First-principles data

We ran r²SCAN + spin-orbit coupling on free carriers (electrons) in wurtz-stannite Li$_{2}$CdSiS$_{4}$ and found that its 300 K Seebeck coefficient when doped to 1e+18 carriers per cubic centimeter is -353 uV/K, its 300 K Seebeck coefficient when doped to 1e+19 carriers per cubic centimeter is -169 uV/K and its 300 K Seebeck coefficient when doped to 1e+20 carriers per cubic centimeter is -50 uV/K.
We ran r²SCAN + spin-orbit coupling on holes in Ag2HgSnTe2Se2 (C2, monoclinic) (remark: The undoped crystal's own electrons and holes change the coefficient by 10 μV/K or more up to 10¹⁹ per cm³ at 300 K, up to 10¹⁹ at 600 K and up to 10²⁰ at 900 K, and the second set's often at heavier doping and lower temperature too. Those values, of which some even have their sign reversed, hang on the gap, and on giving electrons and holes the same relaxation time. r2SCAN usually makes a gap too narrow. HSE06 gives these bands a gap of 0.32 eV) and found that its 300 K Seebeck coefficient when doped to 1e+18 carriers per cubic centimeter is -12 uV/K, its 300 K Seebeck coefficient when doped to 1e+19 carriers per cubic centimeter is 226 uV/K, its 300 K Seebeck coefficient when doped to 1e+20 carriers per cubic centimeter is 124 uV/K and its 300 K Seebeck coefficient when doped to 1e+21 carriers per cubic centimeter is 50 uV/K.
We ran r²SCAN + spin-orbit coupling on holes in SrTeS2 (C2/c) (remark: The undoped crystal's own electrons and holes change the coefficient by 10 μV/K or more up to 10¹⁹ per cm³ at 900 K, and the second set's often at heavier doping and lower temperature too. Those values, of which some even have their sign reversed, hang on the gap, and on giving electrons and holes the same relaxation time. r2SCAN usually makes a gap too narrow. HSE06 gives these bands a gap of 1.45 eV) and found that its 300 K Seebeck coefficient when doped to 1e+18 carriers per cubic centimeter is 708 uV/K, its 300 K Seebeck coefficient when doped to 1e+19 carriers per cubic centimeter is 510 uV/K, its 300 K Seebeck coefficient when doped to 1e+20 carriers per cubic centimeter is 313 uV/K and its 300 K Seebeck coefficient when doped to 1e+21 carriers per cubic centimeter is 123 uV/K.
We ran r²SCAN + spin-orbit coupling on free carriers (electrons) in LiGeNbO$_{5}$ (Pnma, no. 62) and found that its 300 K Seebeck coefficient when doped to 1e+18 carriers per cubic centimeter is -697 uV/K, its 300 K Seebeck coefficient when doped to 1e+19 carriers per cubic centimeter is -498 uV/K, its 300 K Seebeck coefficient when doped to 1e+20 carriers per cubic centimeter is -300 uV/K and its 300 K Seebeck coefficient when doped to 1e+21 carriers per cubic centimeter is -109 uV/K.
When p-type transport in ZnGeSe$_{2}$ (P3m1, no. 156) is calculated with r²SCAN + spin-orbit coupling, the 300 K Seebeck coefficient when doped to 1e+18 carriers per cubic centimeter is 534 uV/K, the 300 K Seebeck coefficient when doped to 1e+19 carriers per cubic centimeter is 336 uV/K, the 300 K Seebeck coefficient when doped to 1e+20 carriers per cubic centimeter is 152 uV/K and the 300 K Seebeck coefficient when doped to 1e+21 carriers per cubic centimeter is 46 uV/K.
We ran HSE06 + spin-orbit coupling on free carriers (electrons) in BaMgP$_{2}$O$_{7}$ (P2$_{1}$/c, no. 14) and found that its 300 K Seebeck coefficient when doped to 1e+18 carriers per cubic centimeter is -406 uV/K, its 300 K Seebeck coefficient when doped to 1e+19 carriers per cubic centimeter is -215 uV/K and its 300 K Seebeck coefficient when doped to 1e+20 carriers per cubic centimeter is -69 uV/K.
We ran HSE06 + spin-orbit coupling on holes in arsenopyrite-type RuSbTe (P21/c) and found that its 300 K Seebeck coefficient when doped to 1e+18 carriers per cubic centimeter is 493 uV/K, its 300 K Seebeck coefficient when doped to 1e+19 carriers per cubic centimeter is 299 uV/K, its 300 K Seebeck coefficient when doped to 1e+20 carriers per cubic centimeter is 135 uV/K and its 300 K Seebeck coefficient when doped to 1e+21 carriers per cubic centimeter is 64 uV/K.
When p-type transport in KZnAs (P6$_{3}$/mmc, no. 194) is calculated with HSE06 + spin-orbit coupling, the 300 K Seebeck coefficient when doped to 1e+18 carriers per cubic centimeter is 375 uV/K, the 300 K Seebeck coefficient when doped to 1e+19 carriers per cubic centimeter is 194 uV/K, the 300 K Seebeck coefficient when doped to 1e+20 carriers per cubic centimeter is 86 uV/K and the 300 K Seebeck coefficient when doped to 1e+21 carriers per cubic centimeter is 41 uV/K.